1. aqueous conversion of [Ni(NH3)4(H2O)2]³⁺ (octahedral, doublet) to [Ni(NH3)4(H2O)2]³⁺ (octahedral, quartet): PBE0-D3(BJ)/SMD//B3LYP-D4 with no outer waters (remark: not checked against measurements) standard Gibbs free energy change at 25 °C 111.8 kJ mol⁻¹
2. aqueous conversion of [Co(NO3)3(H2O)3]⁻ (octahedral, quartet, ligand bound by 3 O) to [Co(NO3)3(H2O)2]⁻ (capped trigonal prismatic, quartet, ligand bound by 5 O), balanced by liquid water; ligand, in any protonation state: nitrate: ωB97M-V/SMD//B3LYP-D4 with no outer waters (remark: not checked against measurements) standard Gibbs free energy change at 25 °C -1.8 kJ mol⁻¹
3. the aqueous conversion of [Zr(C4H4O6)(OH)(H2O)4]⁺ (pentagonal bipyramidal, singlet, ligand bound by 1 alcohol O and 1 carboxyl O, protonated at alcohol O and carboxyl O) to [Zr(C4H4O6)(OH)(H2O)5]⁺ (square antiprismatic, singlet, ligand bound by 1 alcohol O and 1 carboxyl O, protonated at alcohol O and carboxyl O), balanced by liquid water; ligand, in any protonation state: L-tartrate: ωB97M-V/SMD//B3LYP-D4 with 12 explicit outer waters and a learned potential's vibrations (remark: not checked against measurements; unsure by about 10 kJ/mol) standard Gibbs free energy change at 25 °C 17.0 kJ mol⁻¹
4. the aqueous conversion of [Ru(C2H3O2)2(H2O)4] (octahedral, singlet, ligand bound by 2 carboxyl O) to [Ru(C2H3O2)2(H2O)3] (octahedral, singlet, ligand bound by 3 carboxyl O), balanced by liquid water; ligand, in any protonation state: acetate: PBE0-D3(BJ)/SMD//B3LYP-D4 with no outer waters (remark: not checked against measurements) standard Gibbs free energy change at 25 °C 15.1 kJ mol⁻¹
5. the aqueous conversion of [TeO(C6H5O7)(OH)3]²⁻ (octahedral, singlet, ligand bound by 1 alcohol O and 1 carboxyl O, protonated at carboxyl O) to [TeO(C6H4O7)(OH)2]²⁻ (octahedral, singlet, ligand bound by 1 alcohol O and 2 carboxyl O), balanced by liquid water; ligand, in any protonation state: citrate: r2SCAN-D4/SMD//B3LYP-D4 with no outer waters (remark: not checked against measurements) standard Gibbs free energy change at 25 °C 10.3 kJ mol⁻¹
6. the aqueous conversion of [Ti(C6H4O2)(OH)(H2O)4]⁺ (pentagonal bipyramidal, singlet, ligand bound by 2 phenolic O) to [Ti(C6H5O2)(OH)2(H2O)3]⁺ (octahedral, singlet, ligand bound by 1 phenolic O, protonated at phenolic O), balanced by liquid water; ligand, in any protonation state: catecholate: LC-ωPBE-D3(BJ)/SMD//B3LYP-D4 with no outer waters (remark: not checked against measurements) standard Gibbs free energy change at 25 °C -14.7 kJ mol⁻¹
7. aqueous conversion of [Ag(C10H12N2O8)(H2O)]³⁻ (roughly trigonal bipyramidal, singlet, ligand bound by 2 amine N and 2 carboxyl O) to [Ag(C10H12N2O8)]³⁻ (trigonal prismatic, singlet, ligand bound by 2 amine N and 4 carboxyl O), balanced by liquid water; ligand, in any protonation state: ethylenediaminetetraacetate: LC-ωPBE-D3(BJ)/SMD//B3LYP-D4 with no outer waters (remark: not checked against measurements) standard Gibbs free energy change at 25 °C -10.1 kJ mol⁻¹
8. aqueous conversion of [Cu(C5H10NO2S)(H2O)3]⁺ (octahedral, doublet, ligand bound by 1 amine N, 1 carboxyl O and 1 thioether S) to [Cu(C5H10NO2S)(H2O)2]⁺ (square pyramidal, doublet, ligand bound by 1 amine N, 1 carboxyl O and 1 thioether S), balanced by liquid water; ligand, in any protonation state: L-methioninate: ωB97M-V/SMD//B3LYP-D4 with no outer waters (remark: not checked against measurements) standard Gibbs free energy change at 25 °C -0.2 kJ mol⁻¹
9. aqueous conversion of [Ca(C2HO4)(H2O)6]⁺ (dodecahedral, singlet, ligand bound by 2 carboxyl O, protonated at carboxyl O) to [Ca(C2HO4)(H2O)7]⁺ (dodecahedral, singlet, ligand bound by 1 carboxyl O, protonated at carboxyl O), balanced by liquid water; ligand, in any protonation state: oxalate: ωB97M-V/SMD//B3LYP-D4 with no outer waters (remark: not checked against measurements) standard Gibbs free energy change at 25 °C 12.9 kJ mol⁻¹
10. the aqueous conversion of [Mn(CH2N5)(OH)(H2O)4] (distorted octahedral, sextet, ligand bound by 1 ring N) to [Mn(CH2N5)(OH)(H2O)2] (tetrahedral, sextet, ligand bound by 1 ring N), balanced by liquid water; ligand, in any protonation state: 5-aminotetrazolate: PBE0-D3(BJ)/SMD//B3LYP-D4 with no outer waters (remark: not checked against measurements) standard Gibbs free energy change at 25 °C -4.6 kJ mol⁻¹
11. aqueous conversion of [Pb(HSO4)(H2O)5]⁺ (roughly octahedral, singlet, ligand bound by 1 sulfuryl O, protonated at sulfuryl O) to [Pb(HSO4)(H2O)3]⁺ (seesaw, singlet, ligand bound by 1 sulfuryl O, protonated at sulfuryl O), balanced by liquid water; ligand, in any protonation state: sulfate: r2SCAN-D4/SMD//B3LYP-D4 with no outer waters (remark: not checked against measurements) standard Gibbs free energy change at 25 °C -4.1 kJ mol⁻¹
12. aqueous conversion of [Ce(C2H3O2)2(OH)(H2O)3] (distorted dodecahedral, doublet, ligand bound by 4 carboxyl O) to [Ce(C2H3O2)2(OH)(H2O)2] (pentagonal bipyramidal, doublet, ligand bound by 4 carboxyl O), balanced by liquid water; ligand, in any protonation state: acetate: r2SCAN-D4/SMD//B3LYP-D4 with no outer waters (remark: not checked against measurements; Ce's f orbital was held fixed, which can move it by several kJ/mol) standard Gibbs free energy change at 25 °C 8.7 kJ mol⁻¹